| compound | case | theory | remark | adsorption energy of the intact molecule, negative when bound [eV] |
|---|---|---|---|---|
| clean Ru(0001) | tris(acetylacetonato)ruthenium adsorbed, 1.57 nm² of surface per supercell | rev-vdW-DF2//r2SCAN+rVV10 | this method missed its lab check on desorption; crowded by its periodic images; the adsorbed molecule has a nearly broken bond | -4.02 |
| native oxide of molybdenum, modeled as amorphous MoO₃ with 4.1 OH per nm² | bis(ethylcyclopentadienyl)ruthenium adsorbed on a full inhibitor layer of acetic acid (bound by AcOH + OH* → C2H3O2* + H2O; 4.1 per nm²), less one molecule per cell,, 1.46 nm² of surface per supercell | r2SCAN+rVV10 | not checked against measurements; a structure isn't fully relaxed; one patch of a glass that a learned potential made; the reference layer relaxed to a lower form | -0.76 |
| clean W(110) | MoCl5 adsorbed on a full inhibitor layer of octylphosphonic acid (bound by OctPO3H2 → PC8H18O3* + ½ H2; 5.4 per nm²), 1.48 nm² of surface per supercell | r2SCAN+rVV10 | not checked against measurements; the adsorbed precursor is ionized, so this holds only at about one per cell | -1.70 |
| non-crystalline HfO₂ with an areal fluorine density of 6.7 atoms nm⁻² | MoCl5 adsorbed on a full inhibitor layer of butanethiol (bound by BuSH + F* → C4H9S* + HF; 4.2 per nm²), 1.19 nm² of surface per supercell | optB88-vdW//r2SCAN+rVV10 | not checked against measurements; one patch of a glass that a learned potential made; the slab has a lower form | -0.96 |
| amorphous Si3N4 with 4.3 NH2 and 4.3 NH per nm², carrying the product of N-H* + Ru(EtCp)(NC4H4) → N-Ru(EtCp)* + pyrrole | H2 adsorbed, 1.16 nm² of surface per supercell | ωB97M-V//r2SCAN+rVV10 | not checked against measurements; one patch of a glass that a learned potential made; the precursor's own reaction is doubtful; the slab has a lower form | -0.12 |
| clean (100) surface of TiN | RuO4 adsorbed on a full inhibitor layer of butanoic acid (bound by nPrCOOH → C4H7O2* + ½ H2; 5.6 per nm²), 1.78 nm² of surface per supercell | r2SCAN+rVV10 | not checked against measurements; the adsorbed precursor is ionized, so this holds only at about one per cell | -1.28 |
| clean Mo(110) | bis(cyclopentadienyl)dihydridomolybdenum adsorbed on a full inhibitor layer of acetic acid (bound by AcOH → C2H3O* + O* + ½ H2; 3.9 per nm²), 1.54 nm² of surface per supercell | optB88-vdW//r2SCAN+rVV10 | not checked against measurements | -0.96 |
| (101) face of α-cristobalite (SiO₂) bearing 4.9 single silanol groups per square nanometer | tricarbonyl(trimethylenemethane)ruthenium adsorbed on a full inhibitor layer of (dimethylamino)trimethylsilane (bound by SiMe3(NMe2) + H* → SiC3H9* + C2H7N; 2.5 per nm²), 1.63 nm² of surface per supercell | r2SCAN+rVV10 | not checked against measurements | -0.47 |
| clean Cu(111) | tricarbonyl(trimethylenemethane)ruthenium adsorbed on a full inhibitor layer of 1,3-diisopropylimidazol-2-ylidene (bound by IiPr → IiPr*; 1.3 per nm²), 1.48 nm² of surface per supercell | rev-vdW-DF2//r2SCAN+rVV10 | not checked against measurements | -0.40 |
| disordered RuO₂ layer on Ru(0001), with 3.8 OH per nm² (a model of ruthenium's native oxide) | (cyclopentadienyl)trimethoxohafnium adsorbed, 1.57 nm² of surface per supercell | r2SCAN+rVV10 | not checked against measurements; includes a change of the surface's moments; includes a rearrangement of the surface; one patch of a glass that a learned potential made | -2.64 |
| CoSi₂(111) terminating in a Si-Co-Si sandwich layer, without adsorbates | tricarbonyl(trimethylenemethane)ruthenium adsorbed on a full inhibitor layer of (dimethylamino)trimethylsilane (bound by SiMe3(NMe2) → SiC5H14N* + H*; 2.7 per nm²), 1.10 nm² of surface per supercell | r2SCAN+rVV10 | not checked against measurements | -0.49 |
| H-passivated Si(100)-2×1 with each dimer atom bonded to one H | bis(tert-butylimido)bis(dimethylamido)molybdenum adsorbed, 2.36 nm² of surface per supercell | ωB97M-V//r2SCAN+rVV10 | not checked against measurements | -0.83 |